{"formula": "Mg2Pt3O8", "sg": "C2/m", "xc": "r2SCAN", "remark": "without LO-TO splitting", "highest zone-center phonon frequency [cm⁻¹]": 694}
{"formula": "Zn2GeF8", "sg": "C2/m", "xc": "r2SCAN", "remark": "without LO-TO splitting", "highest zone-center phonon frequency [cm⁻¹]": 651}